{"compound": "tetragonal La2Ir3ZnGa4", "space_group": "P-4m2", "method": "DFT-r2SCAN", "electronic density of states N(E_F) with SO coupling [per eV per atom]": 0.67}
{"compound": "orthorhombic La2PtSn", "space_group": "Amm2", "method": "DFT-r2SCAN", "n(Sn 5s) per atom summed over filled states": 1.3, "occupied Sn 5s band center relative to the Fermi level [eV]": -7.17, "n(Sn 5p) per atom summed over filled states": 2.9, "occupied Sn 5p band center relative to the Fermi level [eV]": -1.73}
{"compound": "orthorhombic Co(H2PO2)Cl·H2O", "space_group": "Pbca", "method": "r2SCAN+U+rVV10", "E_f [eV/atom]": -1.16}
{"compound": "cubic HfNi5", "space_group": "F-43m", "method": "DFT-r2SCAN", "incompressibility [GPa]": 205}
{"compound": "TlNiRhCl6", "space_group": "P312", "method": "r2SCAN+U+rVV10", "n(Tl 6s) per atom summed over filled states": 2.0, "normalized first moment of the occupied Tl 6s projected density of states about the VBM [eV]": -3.35, "n(Tl 6p) per atom summed over filled states": 0.7, "n(Ni 3d) per atom summed over filled states": 8.3, "normalized first moment of the occupied Ni 3d projected density of states about the VBM [eV]": -3.60, "n(Rh 4d) per atom summed over filled states": 7.6}
{"compound": "tetragonal Sr2LaPd2", "space_group": "P4/mbm", "method": "DFT-r2SCAN", "wavelength of the reflectance dip [nm]": 440, "reflectance at the dip [%]": 42}
{"compound": "tetragonal TlBa2YF8", "space_group": "I-4m2", "method": "DFT-r2SCAN", "volume per atom [Å3/atom]": 18.0}
{"compound": "rhombohedral NaTbSe2", "space_group": "R-3m", "method": "GW (G₀W₀@r2SCAN)", "remark": "4f levels left out", "calculated band gap [eV]": 3.34}
{"compound": "rhombohedral TlSeO4", "space_group": "R-3", "method": "r2SCAN+SOC", "valence-band spin splitting [meV]": 0.00, "coefficient α of the SOC-induced valence-band spin splitting [eV Å]": 0.00, "conduction band spin-splitting energy [meV]": 0.00, "conduction-band spin-splitting constant α [eV Å]": 0.00}
{"compound": "K3V3O8", "space_group": "P-3m1", "method": "r2SCAN+U", "Pugh's ratio B/G": 1.67, "longitudinal speed of sound [km/s]": 5.78, "S-wave velocity V_S [km/s]": 3.33, "average sound velocity [km/s]": 3.70, "T_Debye [K]": 451, "minimum phonon thermal conductivity [W/(m K)]": 1.2}
{"compound": "Hf2Zn3Ga3", "space_group": "Pmmm", "method": "DFT-r2SCAN", "plasma energy [eV]": 5.57, "Fermi velocity v_F (rms) [×10⁵ m/s]": 8.87, "ρ·λ [×10⁻¹⁶ Ω m²]": 15.0, "lowest Drude plasma frequency [eV]": 5.43, "maximum Drude plasma frequency [eV]": 5.72, "ρλ along the most favorable axis [×10⁻¹⁶ Ω m²]": 13.8}
{"compound": "orthorhombic Sr2SnSi2", "space_group": "Cmmm", "method": "DFT-r2SCAN", "remark": "metallic, and in good metals electrons carry most of the heat", "Pugh's ratio B/G": 1.48, "longitudinal speed of sound [km/s]": 4.57, "S-wave velocity V_S [km/s]": 2.72, "average sound velocity [km/s]": 3.01, "T_Debye [K]": 299, "minimum phonon thermal conductivity [W/(m K)]": 0.62}
{"compound": "monoclinic AgIr3O9", "space_group": "P21/m", "method": "DFT-r2SCAN", "distance between the nearest iridium and oxygen atoms [Å]": 1.87, "distance between the nearest silver and oxygen atoms [Å]": 2.21}
{"compound": "orthorhombic Ba4PdTi2O10", "space_group": "Cmce", "method": "DFT-r2SCAN", "effective electron mass in the c direction [mₑ]": 1.5, "effective electron mass in the a direction [mₑ]": 3.5, "electron effective mass along b [mₑ]": 10}
{"compound": "LiUSn2S5", "space_group": "Cmc21", "method": "r2SCAN+rVV10 shifted to the HSE06 gap", "calculated absorption edge offset above E_g [eV]": 0.34, "E_onset (direct absorption, α = 10/μm) [eV]": 2.30, "α at 589 nm (direct transitions only) [per μm]": 8.6, "ideal solar cell efficiency η (thickness L = 0.5 μm, direct absorption) [%]": 21.6}
{"compound": "trigonal YbCrTeO6", "space_group": "P-31c", "method": "r2SCAN+U", "magnitude of m_s(Yb) with SOC [μB]": 0.82, "magnitude of m_s(Cr) with SOC [μB]": 2.39}
{"compound": "monoclinic CuZnCl3", "space_group": "C2/m", "method": "r2SCAN+rVV10", "E_f [eV/atom]": -1.05}
{"compound": "monoclinic Na2CePaTe4", "space_group": "P2/m", "method": "r2SCAN+rVV10", "volume per atom [Å3/atom]": 32.7}
{"compound": "C15H13ClI2N2O3", "space_group": "P-1", "method": "r2SCAN+rVV10", "n(C 2p) per atom summed over filled states": 2.6, "normalized first moment of the occupied C 2p projected density of states about the VBM [eV]": -5.34, "n(H 1s) per atom summed over filled states": 0.6, "normalized first moment of the occupied H 1s projected density of states about the VBM [eV]": -6.25, "n(O 2p) per atom summed over filled states": 4.6, "normalized first moment of the occupied O 2p projected density of states about the VBM [eV]": -4.36}
{"compound": "ScNi", "space_group": "Pm-3m", "method": "DFT-r2SCAN", "average Sc Bader charge [e]": 1.48, "average Ni Bader charge [e]": -1.48}
{"compound": "monoclinic La4SnSbSe2", "space_group": "P2/m", "method": "r2SCAN+rVV10", "electronic density of states N(E_F) with SO coupling [per eV per atom]": 0.31}
{"compound": "orthorhombic La2MgZnTe5", "space_group": "Cmc21", "method": "r2SCAN+rVV10", "average QTAIM atomic volume of La [Å^3]": 23.3, "average QTAIM atomic volume of Mg [Å^3]": 6.7, "average QTAIM atomic volume of Zn [Å^3]": 15.6, "average QTAIM atomic volume of Te [Å^3]": 39.9}
{"compound": "tetragonal CaScBi", "space_group": "P4/nmm", "method": "r2SCAN+rVV10", "magnitude of m_s(Sc) with SOC [μB]": 0.67}
{"compound": "orthorhombic MgCu5Zn7", "space_group": "Imm2", "method": "DFT-r2SCAN", "V_zz at the Mg nucleus [×10²¹ V/m²]": -0.11, "η_Q(Mg)": 0.05, "magnitude of the Mg quadrupole coupling constant [MHz]": 0.549, "highest nuclear quadrupole resonance frequency of magnesium [MHz]": 0.165}